First-principles data

We ran r²SCAN on a (11-20)-oriented surface of Zr2BTe [P63/mmc, hexagonal] (7.2 Å thin film) and found that its surface energy σ is 1.7 J/m^2. When a (010)-oriented surface of Ag2GeSTe2 [Cmc21, orthorhombic] (10.9 Å thin film) is calculated with TM (remark: doubtful: it includes the strain energy of another functional's geometry), the surface energy σ is 0.2 J/m^2. When a (001)-oriented surface of PtPd4Cu4 [I4/mmm, tetragonal] (7.4 Å thin film) is calculated with HSE06 (remark: doubtful: it includes the strain energy of another functional's geometry), the surface energy σ is 1.5 J/m^2. When a (001)-oriented surface of orthorhombic perovskite calcium ruthenium trioxide (10.6 Å thin film) is calculated with PBEsol (remark: doubtful), the surface energy σ is 1.3 J/m^2. We ran HSE06 on a (110)-oriented surface of Pd2Au3Sn2 [C2/m, monoclinic] (9.8 Å thin film) (remark: doubtful: it includes the strain energy of another functional's geometry) and found that its surface energy σ is 0.8 J/m^2. When a (001)-oriented surface of Mg2PdSn2 [I41/amd, tetragonal] (4.9 Å thin film) is calculated with r²SCAN, the surface energy σ is 0.8 J/m^2. When a (001)-oriented surface of SbVO4 [P21/c, monoclinic] (10.3 Å thin film) is calculated with PBEsol (remark: not the ground state), the surface energy σ is 0.3 J/m^2. When a (100)-oriented surface of LaInOSe2 [P4/nmm, tetragonal] (8.2 Å thin film) is calculated with r²SCAN, the surface energy σ is 0.5 J/m^2. We ran PET-OMAD-S (machine-learned potential) on a (0001)-oriented surface of Y2Pt6Si [R-3m, rhombohedral] (17.3 Å thin film) and found that its surface energy σ is 1.0 J/m^2. We ran MACE-MPA-0 (machine-learned potential) on a (100)-oriented surface of La2Ni2Au [Cmmm, orthorhombic] (7.8 Å thin film) and found that its surface energy σ is 1.0 J/m^2. We ran rMS-RPBEl on the (110) surface of Ti3Ir [Fm-3m] (8.8 Å film) (remark: doubtful: it includes the strain energy of another functional's geometry) and found that its surface energy σ is 2.1 J/m^2. We ran PBEsol on a (101)-oriented surface of Rb2PdBr4Cl2 [I4/mmm, tetragonal] (11.8 Å thin film) and found that its surface energy σ is 0.1 J/m^2.